First-principles data

We ran r2SCAN+D3(BJ)-ATM on ZnPtZr (space group P-62m) and found that its enthalpy of formation is -0.90 eV/atom.
We ran LDA on MoTiGe2Si2 (space group F222) and found that its near-Fermi-level density of states (DOS, window half-width ≈ 0.4 eV) is 0.396 states/eV per atom.